Simulation summary

Ca2ZnH3O3F3 (Cm) | r2SCAN meta-GGA | CBM effective mass 0.54 m0
Fr2TlScCl6 (Fm-3m) | DFT (PBEsol) | CBM effective mass 1.58 m0
InGaAl3Sb5 (R3m) | r2SCAN+D3(BJ) | CBM effective mass 0.07 m0
Au2AlBSe4 (I-4) | r2SCAN+D4 | CBM effective mass 0.10 m0
Ag2PbBr4 (C2/m) | TASK | CBM effective mass 0.53 m0
Ba2AuAlO4 (P4/mmm) | SCAN (remark: doubtful) | CBM effective mass 0.95 m0
NaLiSc2Te4 (I-4) | DFT (PBEsol) | CBM effective mass 1.77 m0
MgZn3Se2Te2 (Pm) | AM05 | CBM effective mass 0.12 m0
CaB2Te4 (Cccm) | HISS+SOC | CBM effective mass 0.36 m0
Ca2Sb2O7 (C2/m) | DFT (PBEsol) | CBM effective mass 0.47 m0
K2MgSiS4 (I-42m) | r2SCAN+D3(BJ)-ATM | CBM effective mass 0.59 m0
Cd2Hg2ZnSe5 (Cm) | HSE06 hybrid DFT | CBM effective mass 0.07 m0
Rb4I3BrF4 (Amm2) | r2SCAN meta-GGA | CBM effective mass 0.97 m0
TaPtAl (F-43m) | SCAN | CBM effective mass 0.17 m0
RbLi2ScSb2 (P-3m1) | SG4 (remark: doubtful) | CBM effective mass 0.68 m0
Cd2ZnSe2Te (I-4m2) | DFT (PBEsol) | CBM effective mass 0.05 m0